DFT results

formula	case	method	remark	result
OH-terminated disordered RuO$_{2}$ layer on Ru(0001) at 3.8 OH/nm², modelling native ruthenium oxide	reaction O-H* + Ru(EtCp)2 → O-Ru(EtCp)* + EtCpH (Ru(EtCp)2 = bis(ethylcyclopentadienyl)ruthenium) at a full inhibitor layer of acetic acid (bound by AcOH + OH* → C2H3O2* + H2O; 3.8 per nm²), less one molecule per cell,, supercell area 1.57 nm², p$_{gas}$ = 10 Pa	transition-state theory on r2SCAN+rVV10	not checked against measurements; one patch of a glass that a learned potential made; the reference layer relaxed to a lower form; with estimated vibrations	log10 of the desorption rate constant of the gaseous product in s⁻¹ at 250 °C 9.4; log10 of the reactive sticking coefficient at 250 °C -16.5
amorphous Si3N4 with 4.3 NH2 and 4.3 NH per nm²	reaction C4H11O3Si* + H2O → Si(nBu)(OH)3 + OH* at a full inhibitor layer of butyltrihydroxysilane (bound by Si(nBu)(OH)3 + NH2* → SiC4H11O3* + NH3; 3.4 per nm²), 1.16 nm² cell, gas at 10 Pa	transition-state theory on r2SCAN+rVV10	this method missed its lab check on layers' densities and losses; its edge-sharing tetrahedra may be unusually reactive; one patch of a glass that a learned potential made; the slab has a lower form	log10 of the desorption rate constant of the gaseous product in s⁻¹ at 250 °C 8.7; log10 of the reactive sticking coefficient at 250 °C -16.9
amorphous Ta$_{2}$O$_{5}$ surface bearing 4.7 OH groups per nm²	reaction O-H* + MoCp2H2 → O-MoH(C5H5)2* + H2 (MoCp2H2 = bis(cyclopentadienyl)dihydridomolybdenum), supercell area 1.27 nm², p$_{gas}$ = 10 Pa	transition-state theory on rev-vdW-DF2//r2SCAN+rVV10	not checked against measurements; a structure isn't fully relaxed; one patch of a glass that a learned potential made; the slab has a lower form	log10 of the desorption rate constant of the gaseous product in s⁻¹ at 250 °C 12.9
bare TiN(100)	reaction C3H7Cl2Si* + H2 → C3H8Cl2Si + H* at a full inhibitor layer of trichloro(propyl)silane (bound by Si(nPr)Cl3 → SiC3H7Cl2* + Cl*; 1.7 per nm²), 1.78 nm² cell, gas at 10 Pa	transition-state theory on r2SCAN+rVV10	this method missed its lab check on layers' densities and losses	log10 of the desorption rate constant of the gaseous product in s⁻¹ at 250 °C 4.1; log10 of the reactive sticking coefficient at 250 °C -16.0